{"compound": "GaNiPdMn(100) surface", "space_group": "I-4m2, No. 119", "system": "5.7 Å slab", "method": "PBEsol", "theoretical Eg [eV]": 0.00}
{"compound": "Sn4ZnCo2(10-11) surface", "space_group": "R-3m, No. 166", "system": "7.2 Å slab", "method": "r2SCAN+rVV10", "E_surf [J/m^2]": 1.14}
{"compound": "In6AuCuPd8", "space_group": "I4/mmm, No. 139", "method": "PBEsol", "E_form [eV atom⁻¹]": -0.44}
{"compound": "Al2CuNi(110) surface", "space_group": "P4/mmm, No. 123", "system": "8.2 Å slab", "method": "PBEsol", "work function φ [eV]": 4.69}